Computed values

1. ZnO in Pa-3: HSE06 hybrid DFT computed least direct gap 1.87 eV; vs observed: ZnO (P63mc): band gap = 3.25 eV
2. Au2PdV2 in C2/m: r2SCAN meta-GGA energy of formation -0.18 eV/atom
3. OsFe2YB2 in R-3m: r2SCAN meta-GGA energy of formation -0.33 eV/atom
4. Ga2SnO3 in Pm: r²SCAN+rVV10 energy of formation -1.75 eV/atom
5. ZrAs2O5 in P-1: r²SCAN+rVV10 density 4.71 g/cm³, energy above competing phases 43 meV/atom, cohesive energy 5.49 eV/atom
6. ReLiO4 in P63mc: r²SCANh computed band gap 5.83 eV
7. PtZr3B3 in P1: r2SCAN meta-GGA density 8.63 g/cm³, energy above competing phases 65 meV/atom, cohesive energy 6.87 eV/atom, states at Fermi level 0.30 per eV per atom
8. Ti2O3 in Pbcn: r²SCAN+U density 4.57 g/cm³, energy above competing phases 18 meV/atom; vs observed: Ti2O3 (trigonal, R-3c): density = 4.6 g/cm³